{"compound": "LiY2AlO", "space_group": "P4/mmm", "method": "DFT-r2SCAN", "bulk modulus [GPa]": 79}